{"compound": "ZrTi2GeO8(100) surface", "space_group": "#35", "system": "9.7 Å film", "method": "HISS", "electron affinity χ [eV]": 5.50}
{"compound": "SrSbO2Cl", "space_group": "Cmcm", "system": "(100) surface, 5.6 Å film", "method": "PBEsol", "electron affinity χ [eV]": 4.00}
{"compound": "Mn2CoO6", "space_group": "#162", "system": "two-dimensional crystal, 1 layer", "method": "rev-vdW-DF2+SOC", "remark": "doubtful: the run may have ended in a false, metastable or unconverged electronic or spin state", "electron affinity χ [eV]": 7.79}
{"compound": "Ga2V2O7", "space_group": "C2/m", "system": "(010) surface, 12.8 Å film", "method": "r2SCAN", "electron affinity χ [eV]": 4.92}
{"compound": "Ca3PbH2", "space_group": "Cmcm", "system": "(110) surface, 20.8 Å film", "method": "HSEsol", "electron affinity χ [eV]": 2.71}
{"compound": "Sn2PtS6", "space_group": "#12", "system": "two-dimensional crystal, 2 layers", "method": "HSE06+D3", "electron affinity χ [eV]": 4.53}
{"compound": "CsC2N5(001) surface", "space_group": "#15", "system": "12.0 Å film", "method": "r2SCAN+SOC", "electron affinity χ [eV]": 2.06}
{"compound": "Cd6S2Se3Te(10-10) surface", "space_group": "#157", "system": "19.3 Å film", "method": "PBEsol+D3(BJ)", "electron affinity χ [eV]": 4.59}
{"compound": "K2CdGeSe4", "system": "(100) film, about 8 Å thick (on the ordered crystal's own axes)", "method": "PBEsol+D3(BJ)", "electron affinity χ [eV]": 3.78}
{"compound": "SrMgSn(010) surface", "space_group": "#62", "system": "7.3 Å film", "method": "r2SCAN", "electron affinity χ [eV]": 3.47}
{"compound": "BaGaSnH(11-20) surface", "space_group": "#156", "system": "11.3 Å film", "method": "WC", "electron affinity χ [eV]": 3.36}
{"compound": "CdCl2-type CoCl2", "system": "two-dimensional crystal, 3 layers", "method": "r2SCAN", "electron affinity χ [eV]": 5.32}
{"compound": "Al2MoO6(001) surface", "space_group": "#136", "system": "12.9 Å film", "method": "r2SCAN", "electron affinity χ [eV]": 3.94}
{"compound": "BeZnTe2", "space_group": "Pna21", "system": "(010) surface, 8.2 Å film", "method": "rSCAN", "electron affinity χ [eV]": 3.11}
{"compound": "Ge3SeTe2(11-20) surface", "space_group": "#156", "system": "10.2 Å film", "method": "LDA", "electron affinity χ [eV]": 4.40}
{"compound": "TiSnPtS6", "space_group": "#146", "system": "two-dimensional crystal, 3 layers", "method": "HSE06+D3", "remark": "doubtful: the cells may differ in a second way, such as a distortion that only some of them made, so their differences needn't come from the stated change", "electron affinity χ [eV]": 5.30}
{"compound": "PtTeSe4", "space_group": "#2", "system": "two-dimensional crystal, 1 layer", "method": "HSE06+D3(BJ)", "electron affinity χ [eV]": 4.47}
{"compound": "RbSnCl2I(110) surface", "space_group": "#11", "system": "9.2 Å film", "method": "HSE12", "electron affinity χ [eV]": 2.56}
{"compound": "LaH2Cl", "system": "neutral H vacancy (6-fold site) in a sheet, 72-atom cell", "method": "HSE06", "electron affinity χ [eV]": 3.70}
{"compound": "half-Heusler ZrNiGe", "space_group": "F-43m", "system": "(110) surface, 4.1 Å film", "method": "HSE06", "electron affinity χ [eV]": 3.34}
{"compound": "TiSnS4(110) surface", "space_group": "#74", "system": "10.0 Å film", "method": "WC", "electron affinity χ [eV]": 5.40}
{"compound": "CsO2Cl(100) surface", "space_group": "#63", "system": "6.5 Å film", "method": "PBEsol+D3", "electron affinity χ [eV]": 1.58}
{"compound": "Pb5SnS4Se2(10-10) surface", "space_group": "#164", "system": "7.3 Å film", "method": "HSE06", "electron affinity χ [eV]": 3.93}
{"compound": "Cu2CdSiSe3Te(010) surface", "space_group": "#8", "system": "4.1 Å film", "method": "r2SCAN", "electron affinity χ [eV]": 3.97}
{"compound": "Pb4SnS3Se2(010) surface", "space_group": "#8", "system": "8.4 Å film", "method": "r2SCAN+rVV10", "electron affinity χ [eV]": 3.31}
{"compound": "KRhSe2(10-10) surface", "space_group": "#164", "system": "16.5 Å film", "method": "PBEsol", "electron affinity χ [eV]": 3.21}
{"compound": "KGeVCl6", "space_group": "P312", "system": "(11-20) surface, 13.0 Å film", "method": "r2SCAN", "electron affinity χ [eV]": 5.24}
{"compound": "SrHfSb2(11-20) surface", "space_group": "#166", "system": "8.4 Å film", "method": "LDA", "electron affinity χ [eV]": 3.82}
{"compound": "SrTeO4(001) surface", "space_group": "#15", "system": "4.1 Å film", "method": "HSE03", "electron affinity χ [eV]": 3.75}
{"compound": "BaZrO3(11-20) surface", "space_group": "#167", "system": "5.9 Å film", "method": "HISS", "electron affinity χ [eV]": 0.89}
{"compound": "MnRhCl6", "space_group": "#5", "system": "two-dimensional crystal, 1 layer", "method": "r2SCAN+rVV10", "electron affinity χ [eV]": 6.42}
{"compound": "PdNiTe(010) surface", "space_group": "#62", "system": "3.7 Å film", "method": "HSE06", "electron affinity χ [eV]": 4.45}